Computed values

Q: What does PBEsol give for Sc₂Sr₂O₅ in C2/m, No. 12?
A: The average volume per atom is 14.5 Å³/atom.

Q: What does B3LYP give for Ga4AsPSb2 in I-4 (+0.5% uniaxial strain along [100])?
A: The average volume per atom is 26.2 Å³/atom.

Task: estimate the SevenNet-0 (machine-learned potential) result for TaNbCo2Si2 in P-4m2.
Answer: average volume per atom 14.9 Å³/atom

Task: estimate the SevenNet-0 (machine-learned potential) result for AuAsO₄ in C2/c, No. 15.
Answer: average volume per atom 16.5 Å³/atom

Q: What does rVV10 give for PtN₂O₂ in R-3m, No. 166 (P = 1 GPa) (remark: doubtful: it relaxed to a cell whose proportions differ from the given one's by over 8%)?
A: The average volume per atom is 13.3 Å³/atom.

Task: estimate the optB88-vdW result for BaRaSe₂ in R-3m, No. 166.
Answer: average volume per atom 37.9 Å³/atom

Q: What does r²SCAN give for Cu3Au2Sn in C2/m?
A: The average volume per atom is 15.6 Å³/atom.

Task: estimate the HSE06 result for VCdCu₂S₂Se₂ in Fmm2, No. 42.
Answer: average volume per atom 21.5 Å³/atom

Task: estimate the HSE06 result for Hg2MgZn3S6 in Cm.
Answer: average volume per atom 22.3 Å³/atom

Task: estimate the PET-OMat-S+D3(BJ) (machine-learned potential) result for B8 barium oxide.
Answer: average volume per atom 20.9 Å³/atom

Q: What does PET-OMAD-S (machine-learned potential) give for Al₄N₂PAs in Pm, No. 6?
A: The average volume per atom is 15.4 Å³/atom.

Q: What does r²SCAN give for Cd₂KCsOSe₂ in Cm, No. 8?
A: The average volume per atom is 27.9 Å³/atom.